Calculated properties

| compound | space group | case | method | specific surface energy [J m-2] |
|---|---|---|---|---|
| (100)-oriented Pt2Ni surface | No. 139 | 4.1 Å thick film | MACE-MPA-0 (machine-learned potential) | 1.99 |